Simulation summary

crystal	symmetry	functional	result
TlHgCl3	Pm-3m	r2SCAN meta-GGA	density 5.829 g/cm³; mean distance to the nearest neighbour 2.849 Å; lattice constant a 5.262 Å; mean distance from the Tl site to its 12 nearest neighbours 3.720 Å
Nb2CN	Imma	DFT (PBE)	density 7.956 g/cm³; mean distance to the nearest neighbour 2.195 Å; lattice constant a 4.430 Å; lattice constant b 4.448 Å; lattice constant c 17.95 Å